Crystal  Case  Functional  Remark  Result
gaseous Sb(NCO)3  name: tris(isocyanato)antimony  ωB97M-V//ωB97X-D3(BJ)  not checked against measurements  first vertical ionization energy 10.67 eV; adiabatic ionization energy 10.05 eV; electron affinity at the fixed neutral geometry 0.42 eV; electron affinity E(optimized neutral) − E(optimized anion) 1.89 eV; vertical detachment energy (VDE) of the anion 3.84 eV
(2×1) Si(100) with H on every dimer atom, one each  etch step (*Si)2(*SiH)SiI + I(g) → (*Si)2SiI2 + *SiH• (I• breaking the Si-Si dimer bond), 1.18 nm² cell  rev-vdW-DF2//r2SCAN+rVV10  not checked against measurements; without the halogen atom's spin-orbit coupling  adsorption energy before reaction (negative if bound) -0.62 eV